crystal, space group, case, functional, result
(101) Y2Co2BeSi surface, C2/m, -, r²SCAN, WF 2.42 eV
Hf3Pt3GaSn2, Imm2, (010) surface, r²SCAN, γ_surf 1.70 J/m²